First-principles data

r2SCAN+rVV10 gives monoclinic MoPtSe$_{2}$Te$_{2}$ (Cm, #8) a density of states within about 0.2 eV of the Fermi energy of 0.558 states/eV per atom. r2SCAN meta-GGA predicts that trigonal NiAuAgIn$_{2}$ (P3m1, #156) (-2% uniaxial strain along [11-20]) has a mean transverse normal strain of 0.960 %. r2SCAN meta-GGA predicts that tetragonal TiZnGa$_{2}$ (P4/mmm, #123) has a bulk modulus K of 117 GPa. DFT (PBEsol) predicts that monoclinic InHOSe (P2$_{1}$/m, #11) has a Debye characteristic temperature from elastic data of 212.6 K. r2SCAN meta-GGA gives SrSn2NiF8 (P2/m) (remark: doubtful) a hole eff. mass (directional harmonic avg.) of 1.240 m₀. GAM predicts that monoclinic ordered Sn$_{0.2}$Ge$_{0.8}$Se (C2/m, #12) has an average volume per atom of 26.5 Å³/atom. mBJ predicts that orthorhombic Nb$_{2}$SbO$_{7}$F (Cmmm, #65) (-3% biaxial strain in the (001) plane) has a hole eff. mass (directional harmonic avg.) of 2.788 m₀. HSE06 hybrid DFT gives tetragonal FrK$_{2}$NbO$_{4}$ (I-42m, #121) an a-axis length of 6.527 Å, a lattice parameter c of 8.405 Å, a crystal density of 4.250 g cm⁻³, a ⟨d$_{NN}$⟩ of 2.227 Å, a shortest bond length from Nb to its first coordination sphere of 1.848 Å and a maximum first-shell Nb–neighbour separation r$_{max}$ of 1.848 Å. r2SCAN+D3(BJ) predicts that C3Te2 (Cmce) (at 4 GPa) has an average volume per atom of 17.1 Å³/atom. r2SCAN meta-GGA gives K2CdSiTe4 (I-42m) (+3% biaxial strain in the (110) plane) a theoretical min. direct gap of 1.485 eV. When YCu (B2 (CsCl type), Pm-3m) is measured, the band gap is 0 eV (a metal, no gap). HSE06 hybrid DFT gives orthorhombic YCu (Cmcm, #63) a theoretical energy gap of 0.00 eV. DFT (PBEsol) predicts that tetragonal Sc$_{2}$FeZn$_{4}$Ge$_{2}$ (I4/mmm, #139) (spins ferromagnetic) has a formation enthalpy of -0.33 eV atom⁻¹. RPA@PBEsol predicts that rhombohedral CoAg (R-3m, #166) (spins alternating (11-20) planes) (remark: doubtful: it includes the strain energy of another functional's geometry) has an E − E(FM start) of 199.0 meV per Co atom. DFT (PBEsol) predicts that tetragonal NbP (I4$_{1}$md, #109) has an average volume per atom of 15.5 Å³/atom. HSE06 hybrid DFT gives orthorhombic Ba$_{2}$ScBiPb$_{2}$O$_{9}$ (Cmmm, #65) an average volume per atom of 14.8 Å³/atom. OFR2 predicts that Mg2Sc2Nb (I4/mmm) has an average volume per atom of 21.5 Å³/atom. vdW-DF-C09 predicts that monoclinic C$_{4}$H$_{12}$Cl$_{2}$PtS$_{2}$ (P2$_{1}$/c, #14) (at 1 GPa) has a conduction-band effective mass of 1.36 m₀. DFT (PBEsol) predicts that Sr2NiI (P21/m) has a crystal density of 4.739 g cm⁻³, a ⟨d$_{NN}$⟩ of 2.952 Å, an a-axis length of 6.545 Å, a cell parameter along the b axis of 4.219 Å, a lattice parameter c of 9.304 Å and a conventional-cell β of 100.2 °. AM05 gives SrCaFeGeO6 (F-43m) (on the lattice of SrCaFeSnO6) a density of states within about 0.2 eV of the Fermi energy of 0.201 states/eV per atom, a spin polarization P close to the Fermi level of 75.33 % and a maximum spin magnetic moment on a single atom of 3.268 Bohr magnetons. PET-OMat-S+D3(BJ) (machine-learned potential) gives tetragonal AgZnNbO$_{4}$ (I-4, #82) (+1.5% biaxial strain in the (001) plane) an average volume per atom of 16.8 Å³/atom. mBJ predicts that tetragonal MgZn$_{2}$WN$_{4}$ (I-42m, #121) has a conduction-band effective mass of 0.82 m₀. PET-OMat-S (machine-learned potential) gives U4ReOsAl6 (P-3m1) an average volume per atom of 18.2 Å³/atom. evGW0@r2SCAN predicts that orthorhombic Ag$_{2}$CdSnS$_{4}$ (Ama2, #40) (on the lattice of Ag2ZnSnS4) has a theoretical min. direct gap of 0.976 eV. MS1 predicts that orthorhombic NiSi (Pnma, #62) (+4.5% shear strain between [001] and [010]) has a density of states within about 0.2 eV of the Fermi energy of 0.276 states/eV per atom. DFT-LDA predicts that rhombohedral MgCN$_{2}$ (R-3m, #166) (-1.5% biaxial strain in the (11-20) plane) has a conduction-band effective mass of 0.93 m₀. r2SCAN meta-GGA gives rhombohedral NaTbS$_{2}$ (R-3m, #166) (remark: doubtful: the cells may be in different spin or electronic states, so their differences needn't come from the stated change) a formation enthalpy of -2.08 eV atom⁻¹. r2SCAN meta-GGA predicts that Ba4PtOI2 (P2/m) has a density of states within about 0.2 eV of the Fermi energy of 0.427 states/eV per atom. HSE06 hybrid DFT gives ZnTl3AsSe4 (P1) (+0.5% biaxial strain in the (001) plane) a maximum first-shell Tl–neighbour separation r$_{max}$ of 2.719 Å and a strain perpendicular to the (001) plane of -0.320 %. MVS predicts that AsSe (F-43m) (at 4.5 GPa) has a density of states within about 0.2 eV of the Fermi energy of 0.565 states/eV per atom and an avg. Fermi velocity v$_{F}$ of 7.952 10⁵ m/s. PET-OMAD-S (machine-learned potential) predicts that tetragonal ScAsTe (P4/nmm, #129) has a frequency of the lowest Γ-point optical mode (negative values denote imaginary frequencies) of 73.47 cm⁻¹. r2SCAN meta-GGA predicts that orthorhombic La$_{2}$CoN$_{3}$ (Immm, #71) has a density of states within about 0.2 eV of the Fermi energy of 0.251 states/eV per atom, a spin polarization P close to the Fermi level of -66.65 % and a maximum spin magnetic moment on a single atom of 1.580 Bohr magnetons. HSE06+BSE predicts that orthorhombic La$_{3}$NbO$_{7}$ (Cmcm, #63) (remark: doubtful) has a binding energy of the lowest Q = 0 exciton of 0.709 eV, a first bright exciton energy E$_{X}$ of 4.102 eV and a n(589 nm) with excitonic effects of 2.249.